DFT-HSE06 predicts that CsGaI4 (F-43m, cubic) has a calculated least direct gap of 2.93 eV.
r²SCAN0 predicts that double perovskite K2LiScF6 has a calculated least direct gap of 10.86 eV, a density of 3.07 g/cm³ and an energy above competing phases of -17 meV/atom.
DFT-HSE06 predicts that Pm4N2Se3 (C2/m, monoclinic) (remark: 4f levels left out) has a calculated least direct gap of 2.03 eV.
DFT-HSE06 predicts that BaCuBi (P63/mmc, hexagonal) has a calculated least direct gap of 0.25 eV, a density of 7.29 g/cm³ and an energy above competing phases of -37 meV/atom.